{"formula": "Ni2AuSn", "sg": "Fm-3m, cubic", "xc": "BEEF-vdW", "remark": "without LO-TO splitting", "highest optical phonon frequency at Γ [cm^-1]": 182}
{"formula": "Ru2C", "sg": "Pnnm, orthorhombic", "case": "lattice parameters set to Co2C values", "xc": "HSE06", "remark": "without LO-TO splitting", "highest optical phonon frequency at Γ [cm^-1]": 985}
{"formula": "Cu2CdSiSSe3", "sg": "Cm, monoclinic", "xc": "LDA", "remark": "without LO-TO splitting", "highest optical phonon frequency at Γ [cm^-1]": 464}
{"formula": "BSiPN4", "sg": "R3, rhombohedral", "case": "+4.5% biaxial strain parallel to (10-10), zero out-of-plane strain", "xc": "PBEsol", "remark": "without LO-TO splitting", "highest optical phonon frequency at Γ [cm^-1]": 1179}